First-principles data

## monoclinic ZrO2, C_O–Hf_Zr, charge +1, spin 1/2, on the O site with 3 Zr at a mean 2.09 Å, about C1 symmetry, nucleus: Zr with 7 O at 2.07 to 2.25 Å, 3.06 Å from the atom with the most spin
DFT-HSE06 results
⁹¹Zr quadrupole coupling constant C_Q: -36.0 MHz
quadrupolar asymmetry parameter η_Q: 0.27
Voronoi spin population of the atom: 0.011 electrons
l = 0 projected spin population in the atom's PAW sphere: 0.002 electrons
d-projected spin magnetization within the atom's PAW sphere: 0.007 electrons

## ordered Hf0.5Zr0.5O2 (space group Pc, #7), La_Hf–Ta_Hf, polar orthorhombic phase, Hf and Zr in alternate (001) planes, charge +1, spin 1/2, about C1 symmetry, nucleus: Zr with 7 O at 2.01 to 2.33 Å, 2.1 Å from the atom with the most spin
DD-PBE0 on HSE06 geometries results
remark: a lower, rearranged state exists
⁹¹Zr quadrupole coupling constant C_Q: -19.4 MHz
Voronoi spin population of the atom: -0.012 electrons

## ZrSiO4 (space group I41/amd), N on O's site, charge +2, spin 1/2, about C1 symmetry, nucleus: Zr with 7 O at 2.02 to 2.45 Å and 1 N at 2.21 Å, 2.21 Å from the atom with the most spin
DFT-HSE06 results
remark: a lower, rearranged state exists
⁹¹Zr quadrupole coupling constant C_Q: -28.4 MHz
quadrupolar asymmetry parameter η_Q: 0.89
Voronoi spin population of the atom: -0.008 electrons
l = 0 projected spin population in the atom's PAW sphere: -0.002 electrons
d-projected spin magnetization within the atom's PAW sphere: -0.007 electrons